r²SCAN predicts that a H–vacancy defect pair (Hᵢ–v_Cu) in CuAl [C2/m, monoclinic] (Cu(4i) vacancy, first neighbor Al at 2.49 Å, β = 125°) (remark: not checked against measurements) has a formation energy relative to that of H's most stable site (extreme Cu-rich limit, where a native defect costs no energy) of 0.25 eV, a formation energy relative to that of H's most stable site (extreme Al-rich limit, where a native defect costs no energy) of 0.00 eV and a formation energy relative to that of H's most stable site (chemical potentials midway between their two extremes) of 0.02 eV.